DFT results

orthorhombic Cd₅SeTe₄ (Imm2, no. 44) by PBEsol+D3(BJ) => hole effective mass (harmonic mean over directions) 0.159 m0
tetragonal ScFe₂MoN (P4/mmm, no. 123), lattice fixed to that of MoFe₂GaN by PBEsol+DMFT => theoretical band gap 0.00 eV
orthorhombic Ta₂GeSi₃ (Amm2, no. 38) by HSE06 hybrid DFT => DOS within ~0.2 eV of E_F 0.250 states/eV per atom
orthorhombic WMoV₃ (Cmcm, no. 63) by vdW-DF-cx (remark: doubtful: it includes the strain energy of another functional's geometry) => ΔE_f -0.09 eV/atom
tetragonal AgKTe (P4/nmm, no. 129) by DFT (PBEsol) (remark: without LO-TO splitting) => ω_max(Γ) 134 cm⁻¹
orthorhombic Nb₂CrCN₂ (Immm, no. 71) by PBEsol+SOC => magnetic moment 0.00 μ_B/atom
Ti3WCN (Imm2) by HSE06 hybrid DFT (remark: doubtful: it includes the strain energy of another functional's geometry) => ΔE_f -0.85 eV/atom
monoclinic lithium azide (C2/m, no. 12) by WC => theoretical band gap 3.67 eV